First-principles data

Sc on Hf's site next to Ta on Hf's site in HfO2 [Pca21] (charge -1, spin 1/2, about C1 symmetry, nucleus: Ta with 7 O at 1.98 to 2.33 Å, part of the defect and with the most spin) was studied in DFT-HSE06 (remark: transition-metal guests' couplings missed their lab check; the electron may be partly the host's own; the orbital term is left out, and may be large; the isotropic part lacks core polarization; in a test radical the isotropic part was over 25% off the all-electron value), where its dipolar hyperfine coupling constant of ¹⁸¹Ta (T in A∥ = a_iso + 2T) equals -76.1 MHz. Ta replacing Hf paired with Sc replacing Hf in hafnium zirconate [#7] (polar orthorhombic phase, Hf and Zr in alternate (001) planes, charge +1, spin 1/2, about C1 symmetry, nucleus: Ta with 7 O at 1.92 to 2.24 Å, part of the defect, 4.35 Å from the atom with the most spin) was studied in DD-PBE0 on HSE06 geometries (remark: transition-metal guests' couplings missed their lab check; the isotropic part lacks core polarization), where its dipolar hyperfine coupling constant of ¹⁸¹Ta (T in A∥ = a_iso + 2T) equals 0.74 MHz.